Simulation summary

compound	space group	system	method	remark	result
NaLiZnSe2	C2/m	(010) surface, 6.1 Å film	HSE12+SOC	-	calculated electronic band gap 2.3 eV
CrMoCN	P3m1	(11-20) surface, 5.6 Å film	HSE06 hybrid DFT	-	N(E) within ~0.2 eV of EF 0.385 states/eV per atom
Ge2Si3C2	Cm	neutral vacant Ge site (site 3 of 4), 42-atom cell	rMS-RPBEl	-	N(E) within ~0.4 eV of EF 0.211 states/eV per atom
ordered W0.5Mo0.5STe	Pm	2D sheet, 3 layers	HSE06 hybrid DFT	doubtful	E_vac − E_CBM 4.9 eV
Ti6RhCu(100) surface	I4/mmm	10.6 Å film	DFT-LDA	-	work function φ 3.7 eV
Ca3LaTi4O12	Pm	N-on-O substitution (site 4 of 8), 1 in 24	DFT-LDA	-	N(E) within ~0.4 eV of EF 0.158 states/eV per atom
TiTe	P-6m2	-	rev-vdW-DF2	-	calculated electronic band gap 0.0 eV
ZrV3C4	R-3m	neutral C vacancy (next to 3 V and 3 Zr), 32-atom cell	HSE06 hybrid DFT	-	N(E) within ~0.4 eV of EF 0.372 states/eV per atom
CsRbSn2O3	R-3m	N-on-O substitution, 1 in 12	r²SCAN+D3(BJ)	-	total spin magnetic moment of the cell 0.926 μ_B; maximum site-projected spin moment 0.399 μ_B
Mg2PbSnS4	P2/m	neutral vacant Mg site (site 2 of 2), 32-atom cell, from the pure elements	HSE06 hybrid DFT	-	formation enthalpy 2.9 eV
orthorhombic BeSiN2	Pna21	Ge-on-Be substitution, 1 in 8	GW (G₀W₀@r²SCAN)	doubtful	calculated largest eigenvalue gap in the neighborhood of the Fermi level 2.775 eV
Mn2Pd4SnSb	R-3m	Pb substituting for Sb, 1 in 4	DFT (PBEsol)	-	ΔE_sub 0.6 eV